When a two-layer H-MoTe2 slab in parallel orientation shearing from AbA-BcB to AbA-CaC stacking order (under a vertical pressure of 1 GPa, sites lettered from the bottom, anions in capitals) is calculated with HSE06-D3(BJ) on r2SCAN+rVV10 geometries (remark: not checked against measurements), the change in the electrostatic potential jump, upper minus lower vacuum is 135.9 mV and the switchable 2D polarisation (half the magnitude of the change in vertical dipole per unit area) is 0.602 pC/m.

We ran HSE06-D3(BJ) on r2SCAN+rVV10 geometries on the AcBbA BcCaB → AcBbA CaAbC sliding pathway of bilayer α-In2Se3 with its four-coordinate sides face to face (at +4% biaxial strain, sites lettered from the bottom, anions in capitals) (remark: not checked against measurements) and found that its change in the electrostatic potential jump, upper minus lower vacuum is -65.7 mV and its switchable 2D polarisation (half the magnitude of the change in vertical dipole per unit area) is 0.291 pC/m.

We ran optB86b-vdW on an antiparallel bilayer of HfSe2 sliding from AbC AcB to AbC BaC stacking (at -4% biaxial strain, sites lettered from the bottom, anions in capitals) (remark: not checked against measurements; rough, as the gap is nearly or fully closed) and found that its change in the electrostatic potential jump, upper minus lower vacuum is -27.6 mV and its switchable 2D polarisation (half the magnitude of the change in vertical dipole per unit area) is 0.122 pC/m.

When a parallel WS2 bilayer whose stacking order changes from AbA BcB to AbA CaC as one layer slides over the other (at -4% biaxial strain, sites lettered from the bottom, anions in capitals) is calculated with HSE06-D3(BJ) on r2SCAN+rVV10 geometries (remark: not checked against measurements), the change in the electrostatic potential jump, upper minus lower vacuum is 72.2 mV and the switchable 2D polarisation (half the magnitude of the change in vertical dipole per unit area) is 0.320 pC/m.

When a parallel bilayer of WSe2 sliding from AbA BcB to AbA CaC stacking (under a vertical pressure of 8 GPa, sites lettered from the bottom, anions in capitals) is calculated with HSE06-D3(BJ) on r2SCAN+rVV10 geometries (remark: not checked against measurements), the change in the electrostatic potential jump, upper minus lower vacuum is 255.3 mV and the switchable 2D polarisation (half the magnitude of the change in vertical dipole per unit area) is 1.130 pC/m.

When a bilayer of WSSe (Se-W-S from the bottom) on WSe2 sliding from AbA BaB to AbA CbC stacking (sites lettered from the bottom, anions in capitals, strained to a common lattice) is calculated with HSE06-D3(BJ) on r2SCAN+rVV10 geometries (remark: not checked against measurements), the change in the electrostatic potential jump, upper minus lower vacuum is 5.1 mV and the switchable 2D polarisation (half the magnitude of the change in vertical dipole per unit area) is 0.023 pC/m.